DFT results

MgO₂Sr [P4/nmm], on the lattice of BaMgO2 by DFT-r2SCAN (remark: doubtful: two programs disagree under PBEsol) -> total (electronic + ionic) dielectric constant 43.2
AuClO₂Sr₂ [R3̄m] by DFT-r2SCAN -> total (electronic + ionic) dielectric constant 7.9
AlGeNaO₄ [I4̄] by DFT-r2SCAN -> total (electronic + ionic) dielectric constant 5.7
BeCdMg₂Te₄ [Cm] by DFT-PBEsol -> total (electronic + ionic) dielectric constant 9.3
AuCl₂IKRb₃ [Pm] by r2SCAN+D3(BJ)-ATM -> total (electronic + ionic) dielectric constant 5.2
BaIO₆Tl [P312] by DFT-PBEsol -> total (electronic + ionic) dielectric constant 12.5
Ag₂S₄SiZn [Pmn2₁] by r2SCAN+D3(BJ) -> total (electronic + ionic) dielectric constant 8.3
BeZnCd4S6 [Cm] by DFT-PBEsol -> total (electronic + ionic) dielectric constant 9.4